Calculated properties

Q: What does r²SCAN+SOC give for the (11-20) surface of Ba2ZnAl in R3m (4.5 Å film)?
A: The surface energy σ is 0.51 J/m².

Task: estimate the PET-OMat-S (machine-learned potential) result for Re substituting for Ca in Ca2Ta2O7 in Fd-3m (1 in 8).
Answer: substitution energy 8.26 eV